First-principles data

Crystal; Case; Theory; Remark; Result
Si dangling bond (backed by three C) with added SH near the interface of SiO2 on the polar faces of 4H-SiC; 0.8 Å from the SiO2/4H-SiC(0001) Si-face interface (interface 1), on the 4H-SiC side; HSE06; "one site in one model; the site was built around H, so may be tight; a lower structure may be missing; not checked against measurements"; "free-radical SH binding energy (positive for binding), total charge +1 unchanged 0.19 eV; binding energy (positive if bound) relative to a free SH radical (Fermi level at the VBM of 4H-SiC) 0.19 eV"
O vacancy with added SH near the interface of amorphous Al2O3 on amorphous InGaZnO4; depth in a-InGaZnO4 = 0.2 Å, relative to interface 1; r2SCAN; "one site in one model; a lower structure may be missing; the passivant doesn't stay bonded at the defect; not checked against measurements"; "free-radical SH binding energy (positive for binding), total charge +2 unchanged 1.52 eV; energy released on binding a free SH radical with the Fermi level at the top of the amorphous InGaZnO4 valence band 3.08 eV; binding energy with respect to the gas-phase SH radical (positive when bound) for a Fermi level in the middle of the amorphous InGaZnO4 band gap 2.33 eV; E_bind relative to a free SH radical (Fermi energy at the CBM of amorphous InGaZnO4, positive for exothermic binding) 2.40 eV"
Si dangling bond (backed by three Si) with added SH near the interface of HfO2 on Si(001); interface 1 (HfO2 on the upper Si(001) face), 0.6 Å into the Si; HSE06; "one site in one model; a nearby site is lower; a lower state of another sort isn't counted; the site was built around H, so may be tight; a lower structure may be missing; not checked against measurements"; binding energy (positive if bound) relative to a free SH radical (Fermi level at the VBM of Si) 2.08 eV